r2SCAN predicts that LiSn3 in No. 166 has a magnetic moment of 0.00 μB/atom.
r2SCAN gives Au6In5GeSe12 in No. 1 a magnetic moment of 0.00 μB/atom.
PBE0 predicts that CuInS2 in No. 21 has a magnetic moment of 0.00 μB/atom.
r2SCAN gives Be3WN4 in No. 31 a magnetic moment of 0.00 μB/atom.
r2SCAN predicts that tetragonal tungsten bronze K3W5O15 has a magnetic moment of 0.02 μB/atom.
HSE06 predicts that Zn3Al14O24 in No. 119 has a magnetic moment of 0.00 μB/atom.
r2SCAN gives MgAl2V3O8 in R-3m a magnetic moment of 0.00 μB/atom.
r2SCAN gives AgSbO3 in C2/m a magnetic moment of 0.00 μB/atom.
r2SCAN predicts that L10 Ni2FeGa in I4/mmm has a magnetic moment of 1.06 μB/atom. In the lab, Ni2FeGa (orthorhombic martensite) shows a saturation moment per atom of 0.792 μB (5 K).
r2SCAN+rVV10 gives Zn4Sb2Te3 in No. 115 a magnetic moment of 0.00 μB/atom.
r2SCAN predicts that Ag2BeSiS4 in No. 82 has a magnetic moment of 0.00 μB/atom.
PBEsol predicts that rock salt ThC in No. 225 has a magnetic moment of 0.00 μB/atom.
r2SCAN+rVV10 predicts that Cd6Te5S in No. 157 has a magnetic moment of 0.00 μB/atom.
r2SCAN predicts that K2PdSi5S12 in No. 127 has a magnetic moment of 0.00 μB/atom.
r2SCAN gives Ti7Al13 in Pmmm a magnetic moment of 0.02 μB/atom.
r2SCAN predicts that Mn2FeRh3PdIn in Pmn21 has a magnetic moment of 1.71 μB/atom.